Computed values

trigonal ordered W₀.₅Mo₀.₅Te₂ (P3̄m1), neutral tungsten-on-tellurium antisite defect (site 2 of 4), 36-atom cell by rev-vdW-DF2 -> mean outward relaxation of the nearest neighbours around the defect -0.258 Å, maximum displacement of a host atom from its unrelaxed position 0.259 Å
2H-stannic sulfide (P3̄m1), two-dimensional structure, 1 layer by PBE+D3(BJ) -> average distance from each atom to its closest neighbor 2.584 Å, thickness between the outermost atoms 2.968 Å, lattice parameter along the a axis 3.664 Å